Simulation summary

Task: estimate the r²SCAN result for a regular Si-Si bond with added H and F near the interface of SiO2 on Si(001) (model 2) (1.9 Å into the Si from interface 1) (remark: one site in one model; not checked against measurements).
Answer: passivation reaction energy (negative if exothermic) exchanging atoms with H$_2$ molecules and F$_2$ molecules at a Fermi level at mid-gap of Si -4.22 eV and passivation reaction energy (negative if exothermic) from HF (Fermi level at mid-gap of Si) -1.41 eV